{"formula": "GeInLaS4", "sg": "P2_1, monoclinic", "case": "iron replacing germanium", "xc": "r2SCAN+rVV10 with HSE06 band edges", "emission width at 300 K (hole capture at charge -2) [eV]": 0.37}
{"formula": "B-Ta2O5", "sg": "C2/c", "case": "Ga on Ta's site", "xc": "r2SCAN with HSE06 band edges", "remark": "further charges may be stable", "emission width at 300 K (electron capture at charge -1) [eV]": 0.74}